DFT results

compound & method & remark & electron barrier [eV] & hole barrier [eV] \\
\hline
LaRh$_3$/6H-SiC(000$\bar{1}$) & r²SCAN with HSE06 band edges & this method failed its lab check & 1.08 & 1.83 \\